## clean ruthenium (0001) surface, reaction Hf(NEtMe)4 → C12H31HfN4* + H* (by C-H scission; Hf(NEtMe)4 = tetrakis(ethylmethylamido)hafnium) at a full inhibitor layer of acetylacetone (enol) (bound by Hacac → C5H7O2* + ½ H2; 2.5 per nm²), less one molecule per cell,, 1.57 nm² surface unit cell
r2SCAN+rVV10 results
remark: not checked against measurements
saddle-point energy relative to the isolated reactants: -0.56 eV
activation barrier from the adsorbed state: 0.83 eV
increase in TS energy caused by the inhibitor, relative to the uninhibited surface, each at its best site: 2.90 eV

## a-Al2O3 with a surface OH coverage of 7.2 per nm², reaction [C2H5O]* + Mo(CO)6 → [C2H5O]Mo(CO)5* + CO at a full inhibitor layer of ethanol (bound by EtOH + OH* → C2H5O* + H2O; 5.4 per nm²), less one molecule per cell,, 1.11 nm² surface unit cell
rev-vdW-DF2//r2SCAN+rVV10 results
remark: not checked against measurements; one patch of a glass that a learned potential made; the slab has a lower form
saddle-point energy relative to the isolated reactants: 1.24 eV
activation barrier from the adsorbed state: 1.90 eV
energy of the adsorbed products relative to the separated reactants: 0.62 eV
energy of the separated products relative to the separated reactants: 0.63 eV

## bare W(110), reaction Hf(OiPr)4 → Hf(OiPr)3* + OiPr* (Hf(OiPr)4 = tetraisopropoxohafnium) at a full inhibitor layer of acetylacetone (enol) (bound by Hacac → C5H7O2* + ½ H2; 2.7 per nm²), 1.48 nm² cell
r2SCAN+rVV10 results
remark: not checked against measurements; an unconfirmed saddle
saddle-point energy relative to the isolated reactants: 1.96 eV
activation barrier from the adsorbed state: 2.88 eV
increase in TS energy caused by the inhibitor, relative to the uninhibited surface, each at its best site: 5.44 eV

## bare Mo(110), reaction MoCp2H2 → MoH(C5H5)2* + H* (MoCp2H2 = bis(cyclopentadienyl)dihydridomolybdenum) at a full inhibitor layer of butanethiol (bound by BuSH → C4H9S* + ½ H2; 5.9 per nm²), 1.54 nm² cell
r2SCAN+rVV10 results
remark: not checked against measurements; the inhibitors move aside, over an unknown barrier; the top may be a constrained point on the way into the layer
saddle-point energy relative to the isolated reactants: 3.26 eV
increase in TS energy caused by the inhibitor, relative to the uninhibited surface, each at its best site: 6.53 eV